DFT results

DFT-HSE06 gives ZrVNi2Si4 (P4mm) (remark: doubtful: it includes the strain energy of another functional's geometry) an E_f of -0.61 eV/atom.